Calculated properties

1. wurtzite AlN co-doped with Ca (8.33% of cation sites) and Hf (8.33% of cation sites), (0001) epitaxial film, +1% biaxial strain, alloy modeled by one Al40Ca4Hf4N48 SQS: r²SCAN+rVV10 (remark: this method missed its lab check) electromechanical coupling kt² 12.8 %
2. amorphous Si4O5N2 network, reaction Si-O + H2O → Si-OH + H-O of one molecule with one Si-O bond, on average for 3 bonds taken as representative: rev-vdW-DF2 on r²SCAN+rVV10 geometries (remark: the same calculation in r2SCAN+rVV10 missed its lab check on reaction energies; a learned potential made the glass; at some sites the attacked bond doesn't fully break) reaction energy (from the free gas and the empty glass, negative if favourable) 0.95 eV
3. reaction 8/3 Ti(CH3)Cl3(g) + 10/3 Al(CH3)3(g) → TiAl2(s) + 5/3 TiCl4(g) + 4/3 Al(CH3)2Cl(g) + 10 CH3(g): ωB97M(2) with measured sublimation enthalpies and rev-vdW-DF2's formation energy of the solid (remark: the same calculation in ωB97M-V missed its lab check) reaction enthalpy at 298 K 15.76 eV
4. In-Ga-O in the amorphous phase (In:Ga at. ratio 1:5), O atom (neighbours Ga at 1.84 Å (which has 5 O), Ga at 1.88 Å (5 O), Ga at 1.95 Å (4 O); 2.47 Å from the defect) at an O vacancy holding one H (charge -1; as H on metal; the missing O was bonded to 3 Ga; nearest metals Ga at 2.1 Å, Ga at 2.2 Å, Ga at 2.3 Å, Ga at 3.1 Å and Ga at 3.7 Å): LAK on r²SCAN geometries (remark: such values missed their lab check; a learned potential made the glass; metals trap two of the electrons, and in HSE06 such forms are almost never as stable as charge +1; includes a lasting rearrangement of the glass) quadrupole coupling C_Q of ¹⁷O 5.68 MHz, field-gradient asymmetry η 0.12
5. the reaction Ru(acac)2(CO)* → Ru(acac)(CO)* + acac* on Ru(10-15), acac: acetylacetonate: harmonic transition-state theory on RPBE//rev-vdW-DF2 (remark: the barrier may be far too high, as the path may not begin at the reactant's lowest pose; no saddle, and the path may rise further) log10 of the forward rate constant in s⁻¹ (200 °C) 5.0, log10 of the forward rate constant in s⁻¹ (300 °C) 6.1, log10 of the forward rate constant in s⁻¹ (400 °C) 6.9, log10 of the backward rate constant in s⁻¹ (300 °C, per site at unit coverages) -2.9
6. surface reaction SiCl3_ads → SiCl2_ads + Cl_ads on single-crystal Ni(111): optB88-vdW//rev-vdW-DF2 (remark: the same calculation in rev-vdW-DF2 missed its lab check) activation barrier from the adsorbed reactant 0.04 eV
7. monoclinic hafnium oxide (P2_1/c), calcium incorporated on the hafnium sublattice (CaHf), N↑ − N↓ equivalent to 0 μB at q = 0 and 1 μB at q = -1, higher-lying local minimum at q = -1: HSE06 (remark: one charge is never the lowest (negative U)) transition level above valence band (0/-1) 1.60 eV, transition level below conduction band (0/-1) 4.12 eV
8. individual Co adatom at the Cu(111) B-step with triangular microfacets: PBEsol (remark: the same calculation in r2SCAN+rVV10 missed its lab check on barriers) hopping barrier on the upper terrace 0.056 eV, hopping barrier along the step's foot 0.353 eV, barrier for descending the step by a hop, from its upper edge 0.691 eV, Ehrlich-Schwoebel barrier by a hop (descent saddle less terrace saddle) 0.619 eV, barrier for descending the step by exchange, from its upper edge 0.094 eV, Ehrlich-Schwoebel barrier by exchange (descent saddle less terrace saddle) 0.022 eV
9. SiCl2CH2CHCH2* decomposition to CH2CHCH2* + SiCl2* on an Si-terminated IrSi(011) slab with axes labelled so that b < a < c: optB88-vdW//rev-vdW-DF2 (remark: not checked against measurements) reaction energy (each species adsorbed separately) -0.22 eV
10. interstitial N at the coincidence interface of B20 CoSi(001) with Ti(0001), area per solute 1.15 nm², surface cell ratio 6:15, relative rotation 0°, residual Ti strain 3.4% / -0.5%: RPBE (remark: not checked against measurements; an idealized interface, with no sites tried inside the Ti; the partner has distorted; the interface was relaxed in a higher electronic state) segregation energy from an interstitial site in bulk CoSi (negative if bound) (most stable site) -5.14 eV
11. sapphire (alumina), iron incorporated on the aluminum sublattice (FeAl), N↑ − N↓ equivalent to 5 μB at q = 0 and 4 μB at q = -1: HISS mass-weighted displacement ΔQ between the charge states (0/-1) 1.09 amu^½ Å, largest displacement of an atom between the charge states (0/-1) 0.10 Å
12. MeSO3H adsorbed on TiN(111), with a full layer of O in the places of the next N, undissociated, 1.08 molecules/nm²: vdW-DF2 (remark: an idealized termination; at best metastable, as a reacted form is lower in r2SCAN+rVV10; a bond of the surface opens) shortest bond from adsorbate O to surface Ti 2.05 Å
13. interstitial O in non-crystalline In-Ga oxide of metal ratio In:Ga = 1:1, at a site where it rests at charge 0 as a peroxide ion, with O bonded to Ga at 1.92 Å, Ga at 2.08 Å, In at 2.56 Å, and O bonded to Ga at 2.07 Å, In at 2.12 Å, Fermi level at the conduction band minimum, against ½O2: HSE06 (remark: a learned potential made the glass; not checked against measurements, and a related check on crystals missed; a single hole may be bound too weakly; one site in one model) formation energy (charge -1) 0.65 eV
14. In-Ga-O in the amorphous phase (In:Ga at. ratio 1:2), random atom, in the absence of defects: r²SCAN ΔSCF (remark: not checked against measurements; a learned potential made the glass) core-level In 3d binding-energy shift (relative to its element's mean in the defect-free film, highest of 4 sites) 0.36 eV, scatter (1σ) of the core-level In 3d binding-energy shift (over 4 sites) 0.21 eV, core-level O 1s binding-energy shift (relative to its element's mean in the defect-free film, mean over 16 sites) -0.03 eV, core-level O 1s binding-energy shift (relative to its element's mean in the defect-free film, lowest of 16 sites) -0.64 eV, core-level O 1s binding-energy shift (relative to its element's mean in the defect-free film, highest of 16 sites) 0.47 eV, scatter (1σ) of the core-level O 1s binding-energy shift (over 16 sites) 0.35 eV
15. wurtzite CdS (P63mc), Ta on Cd's site, with the pure elements as reservoirs: r²SCAN+rVV10 with HSE06 band edges (remark: not checked against measurements) formation energy with Fermi level in mid gap 0.65 eV, most stable charge with Fermi level in mid gap 2 e
16. metathesis reaction Nb(CH3O)5 + BH3 → NbH(CH3O)4 + BH2OCH3 in the gas phase: ωB97X-D3(BJ) Nb-O distance (reacting bond in the first reactant) 1.90 Å, Nb-O Mayer bond order (reacting bond in the first reactant) 0.96, Hirshfeld charge on the Nb in the first reactant 1.00 e, B-H distance (reacting bond in the second reactant) 1.20 Å, B-H Mayer bond order (reacting bond in the second reactant) 0.98, Hirshfeld charge on the B in the second reactant 0.18 e
17. free pair of neutral strontium and barium atoms, unrestricted formalism, lowest electronic state obtained: scalar-relativistic ωB97M-V (remark: unlike r2SCAN's) net number of unpaired spins (0.6 Å apart) 2, net number of unpaired spins (0.7 Å apart) 0.00, net number of unpaired spins (1.3 Å apart) 4, net number of unpaired spins (1.4 Å apart) 2, net number of unpaired spins (1.5 Å apart) 2, net number of unpaired spins (1.6 Å apart) 2
18. hydroxylated monoclinic ZrO2(-111), with 4.5 bridging OH per nm², reaction Ru(tmm)(CO)3 → Ru(tmm)(CO)2* + CO (Ru(tmm)(CO)3 = tricarbonyl(trimethylenemethane)ruthenium) at a full inhibitor layer of (dimethylamino)trimethylsilane (bound by SiMe3(NMe2) + H* → SiC3H9* + C2H7N; 3.0 per nm²), 1.33 nm² cell, gas at 10 Pa: transition-state theory on optB88-vdW//r²SCAN+rVV10 (remark: not checked against measurements; from a constrained structure, not a true saddle; with estimated vibrations) Arrhenius activation energy of the reaction from the adsorbed state (250 °C) 4.05 eV, log10 of the rate constant of the reaction from the adsorbed state in s⁻¹ (250 °C) -26.1, log10 of the reaction probability per collision (250 °C) -39.1
19. amorphous In-Zn oxide (In:Zn = 1:3), In atom (bonded to 5 O; 3.04 Å from the defect) at interstitial H (charge +1; as a hydroxyl; nearest metals Zn at 2.3 Å, Zn at 2.4 Å, Zn at 2.5 Å, Zn at 2.6 Å and Zn at 2.7 Å): r2SCAN (remark: not checked against measurements; a learned potential made the glass; without the cell's charged background, about 0.2 eV higher per unit of positive charge; with the core hole its sign may differ) initial-state In 1s binding-energy shift (relative to its element's mean in the defect-free film) 0.02 eV, initial-state In 1s binding-energy shift (relative to the same atom without the defect) 0.03 eV
20. amorphous oxide with a metal composition of In:Ga:Zn = 1:1:2, O atom (bonded to 2 In, 1 Ga and 1 Zn; 3.71 Å from the defect) at interstitial H (charge -1; as a hydroxyl; nearest metals Ga at 2.4 Å, In at 2.6 Å, Zn at 2.9 Å, Ga at 3.1 Å and Ga at 3.3 Å): r2SCAN (remark: such values missed their lab check; a learned potential made the glass; metals trap two of the electrons, and in HSE06 such forms are almost never as stable as charge +1; includes a lasting rearrangement of the glass; the sign means little, as η is near 1) quadrupole coupling C_Q of ¹⁷O -3.22 MHz, field-gradient asymmetry η 0.97
21. Rh(acac)(CO)2 adsorbed on Rh(111) precovered with 5.1 O per nm², 1.57 nm² cell, acac: acetylacetonate: optB88-vdW//rev-vdW-DF2 (remark: the same calculation in rev-vdW-DF2 missed its lab check on clean surfaces) adsorption energy (negative if bound) -2.63 eV, change in adsorption energy from the clean surface (positive if weaker) 0.64 eV
22. amorphous oxide with a metal composition of In:Ga:Zn = 4:1:1, O atom (bonded to 1 In, 1 Ga and 2 Zn at 1.89 to 2.24 Å), sample 4, generated by quenching, no defect introduced: HSE06 on r²SCAN geometries (remark: such values missed their lab check; a learned potential made the glass; the sign means little, as η is near 1) quadrupole coupling C_Q of ¹⁷O -2.08 MHz
23. initially bare NiO(100), after replacing 5.8 O per nm² by 2 Cl each, 1.38 nm² cell: HSE06//r²SCAN+rVV10 (remark: a rebuilt layer, which a real surface needn't reach) shift of the vacuum level from the unmodified surface (against the potential deep in the slab) 1.14 eV
24. dissociation of Ir(hfac)(CO)2* into Ir(CO)2* and hfac* on Ir(211), hfac: hexafluoroacetylacetonate: optB88-vdW//rev-vdW-DF2 (remark: the same calculation in rev-vdW-DF2 missed its lab check) activation barrier from the adsorbed reactant 0.26 eV, energy of the transition state relative to the gas-phase reactant -3.86 eV
25. H-terminated Si(100)-(2×1) (one H per dimer atom), C atom (in C4F5; bonded to 2 C, and to Si of the surface) of reacted hexafluorobutadiene (split into C4F5 (on Si) and F (on Si)), surface coverage 0.85 nm⁻²: PBEsol ΔSCF on r²SCAN+rVV10 geometries (remark: not checked against measurements; other products may be lower) core-level C 1s binding-energy shift (relative to C bonded to 2 C and F in gaseous C4F6) -4.58 eV
26. V_O–2F complex near the a-SiO2/a-InGaZnO4 interface in model 2, 1.3 Å deep in a-InGaZnO4, measured from interface 2: HSE06 (remark: one site in one model) net spin moment (charge state 0) 0.00 μB
27. H2O on the hydroxylated (001) facet of anatase-phase TiO2 carrying 4.7 terminal OH groups per nm², undissociated, 0.78 molecules/nm²: rev-vdW-DF2//r²SCAN+rVV10 (remark: not checked against measurements; the real surface's reconstruction is left out) adsorption energy (negative if bound) -0.67 eV
28. H-terminated Ge(110), reaction SiH3(g) + H* → SiH4(g) (abstraction by a radical) at a surface Ge atom, surface supercell of 1.36 nm²: HSE06-D3(BJ)//r²SCAN+rVV10 (remark: r2SCAN+rVV10 missed its lab check on barriers; no saddle was found; the barrier from the intact adsorbed state is unknown) overall barrier (largest rise from any state to a later one, desorption included) 0.22 eV
29. reaction GaF2(NH2)(g) + e⁻ → GaF2(g) + NH2⁻(g): ωB97M-V//ωB97X-D3(BJ) (remark: not checked against measurements) thermochemical threshold energy at 0 K 3.02 eV
30. gas-phase reaction Si(CH3)2(N(CH3)2)2 + Si(OH)(OSiH3)3 → Si(OH)(CH3)2(N(CH3)2) + Si(OSiH3)3(N(CH3)2), second reactant: a molecular model of a lone silanol; surface modeled: silica: PBE0-D3(BJ)//ωB97X-D3(BJ) (remark: not checked against measurements) activation enthalpy at 298 K (from separated reactants, singlet path) 69.4 kJ/mol
31. a-Si3N4 with 4.3 NH2/nm² and 4.3 NH/nm², reaction Ru(tmm)(CO)3 → Ru(tmm)(CO)2* + CO (Ru(tmm)(CO)3 = tricarbonyl(trimethylenemethane)ruthenium) at a full inhibitor layer of 2,2,6,6-tetramethyl-3,5-heptanedione (enol) (bound by Hthd + NH2* → C11H19O2* + NH3; 1.7 per nm²), supercell area of 1.16 nm²: ωB97M-V//r²SCAN+rVV10 (remark: not checked against measurements; from a constrained structure, not a true saddle; its edge-sharing tetrahedra may be unusually reactive; one patch of a glass that a learned potential made; the slab has a lower form) transition-state energy (relative to the separated reactants) 4.25 eV, activation barrier (from the adsorbed state) 4.84 eV, shift of the transition-state energy by the inhibitor (inhibited less uninhibited surface, each at its best site) 3.40 eV
32. amorphous InGaZnO4 of low density (5.53 g/cm³), Zn atom (bonded to 3 O; to 4 O without the defect; 3.23 Å from the defect) at an O vacancy holding one H (charge +1; as H on metal; the missing O was bonded to 2 In and 1 Ga; nearest metals In at 2.0 Å, In at 2.2 Å, Ga at 2.9 Å, Ga at 3.1 Å and Zn at 3.2 Å): LAK on r²SCAN geometries (remark: such values missed their lab check; a learned potential made the glass) quadrupole coupling C_Q of ⁶⁷Zn 49.8 MHz